DFT results

Formula  Space group  Method  Remark  Mean bond length between the Fe site and its 4 nearest neighbours [Å]
monoclinic Cu4FeSi2S7  #5  HSE06  not the ground state  2.368